{"compound": "a shorted capacitor of wurtzite Al0.67Sc0.33N (0001) between Pt(111) electrodes", "system": "8 cation planes thick, ordered alloy with zigzag chains of the rarer cation, fcc Pt strained to fit the film, abrupt single-domain model, with Ru in place of the metal of the electrode's first plane at its top interface, polarized toward the top interface", "method": "r²SCAN+rVV10", "remark": "not checked against measurements", "shift of the top interface's electron barrier from the unmodified interface's [eV]": -0.37}